Computed values

Compound, Symmetry, Case, Theory, Bulk modulus [GPa]
AgGaGeSe4, I-4, -, MACE-MPA-0 (machine-learned potential), 30
PbMgSSe, P2/m, -, PET-OMAD-S (machine-learned potential), 61
half-Heusler UPtSn, -, -, MACE-MPA-0 (machine-learned potential), 102
Mo2Ru3Co3, Amm2, -, PET-OMat-S (machine-learned potential), 249
Li4SrAs2, R-3m, -, PET-MAD-S 1.6 (machine-learned potential), 39
VMnIrCo, Pmmm, -, DFT (PBEsol), 263
Al2BNP2, Cm, -, SevenNet-l3i5 (machine-learned potential), 102
HfZr2CrC4, P1, P1 order, MACE-MPA-0 (machine-learned potential), 212
CeNiPb, P63/mmc, -, PET-OMat-S (machine-learned potential), 73
Ru4NiSi5, C2/m, -, SevenNet-l3i5 (machine-learned potential), 286
HfMgTi2P2, I4mm, -, DFT (r2SCAN), 129
C15 ScIr2, Fd-3m, -, DFT (r2SCAN), 237
CaGa2Bi2, P6_3/mmc, -, hybrid DFT (HSE06), 41
Hf5Mn4Cu, P4/mmm, -, DFT-LDA, 173
NbRu5Ge4, P4/mmm, -, DFT (r2SCAN), 242
Mg2Zn4SeTe5, P3m1, -, PET-OMat-S (machine-learned potential), 39